Calculated properties

compound & case & theory & remark & result \\
\hline
bare Cu(111) & reaction Et2S → C2H5S* + C2H5* (Et2S = diethyl sulfide), 0.88 nm² cell & RPBE//r2SCAN+rVV10 & not checked against measurements & reaction energy (from the separated reactants to the adsorbed products, with the surface annealed) 0.66 eV \\
organosilicate glass (SiCOH) with CH3/Si = 1/3 (Si$_{30}$C$_{10}$O$_{55}$H$_{30}$ model) & reaction Si-O + H2 → Si-H + H-O of one molecule with one Si-O bond, one typical bond, r = 1.61 Å, θ(Si–O–Si) = 142°, nearest neighbors of attacked Si: 4 O, of leaving O: 2 Si & r2SCAN+rVV10 & this method missed its lab check on reaction energies; the glass is a bond-switching model & reaction energy (from the free gas and the empty glass, negative if favourable) 1.33 eV \\
the reaction Al(CH3)F2* → Al(CH3)F* + F* on W(110) & - & optB88-vdW//rev-vdW-DF2 & this method puts whole depositions too far uphill & reaction energy (each species adsorbed separately) 0.58 eV \\
C$_{2}$H$_{5}$_ads → CH$_{3}$CH_ads + H_ads on silicon-terminated TaSi$_{2}$(10-12) & - & RPBE//rev-vdW-DF2 & not checked against measurements & reaction energy (each species adsorbed separately) 0.30 eV \\
otherwise clean 1 ML Ge/Si(001)-(2×1) & reaction SiHCl2* → SiHCl* + Cl* (decomposition of an adsorbed fragment; the group's Cl moves to a surface Ge atom that is three or more bonds from its site, and its Si atom bonds to a surface Ge atom that is two bonds from its site) at the two atoms of one dimer (Ge-SiHCl2 and Ge-H), lateral cell area of 2.36 nm² & r2SCAN+rVV10 & not checked against measurements & reaction energy (to the product, at the best site found) -0.13 eV \\
the reaction RuCl2(CO)2* → RuCl(CO)2* + Cl* on Ru/Si-terminated CsCl-type RuSi(110) & - & r2SCAN+rVV10//rev-vdW-DF2 & this method puts whole depositions too far uphill & reaction energy (each species adsorbed separately) 0.20 eV \\
adsorbate-free InAs(110) & reaction Bi (adatom) + As (top layer) → Bi (top layer) + As (adatom) (an adatom's exchange into the top layer), lateral cell area of 1.57 nm² & HSE06-D3(BJ)//r2SCAN+rVV10 & not checked against measurements & reaction energy 0.57 eV; reaction energy (to the product, at the best site found) 0.49 eV \\
*MoOBr$_{3}$ → *MoBr$_{3}$ + *O over Mo(321) & - & optB88-vdW//rev-vdW-DF2 & this method puts whole depositions too far uphill & reaction energy (each species adsorbed separately) 0.51 eV \\
CHCHCHCHC* → CHCHCHC* + CH* on Ir(111) & - & optB88-vdW//rev-vdW-DF2 & not checked against measurements & reaction energy (each species adsorbed separately) 0.01 eV \\
Si(001)-2×1 surface with a single subsurface Ga atom beneath the reactive site, otherwise clean & reaction H* + H* → H2(g) (recombinative desorption) at the two atoms of one dimer (Si-H and Si-H), lateral cell area of 2.36 nm² & r2SCAN+rVV10 & not checked against measurements & reaction energy (to the separated products) 2.05 eV; reaction energy (to the adsorbed products, before desorption) 2.00 eV; desorption energy of the gaseous product 0.05 eV \\
the reaction Al(CH3CH(CH2)CH3)3* → Al(CH3CH(CH2)CH3)2* + CH3CH(CH2)CH3* on Al-terminated θ-CuAl2(001) & - & RPBE//rev-vdW-DF2 & this method puts whole depositions too far uphill & reaction energy (each species adsorbed separately) -0.52 eV \\
bare (0001) face of ruthenium & reaction [C4H7O]* + HfCp(NMe2)3 → NMe2* + [C4H7O]Hf(C5H5)(NMe2)2* (HfCp(NMe2)3 = (cyclopentadienyl)tris(dimethylamido)hafnium) at a full inhibitor layer of butanal (bound by butanal → C4H7O* + ½ H2; 3.8 per nm²), slab cell with a surface area of 1.57 nm² & r2SCAN+rVV10 & not checked against measurements; a product has no bond to the surface, and might desorb & reaction energy (from the separated reactants to the adsorbed products) -0.38 eV \\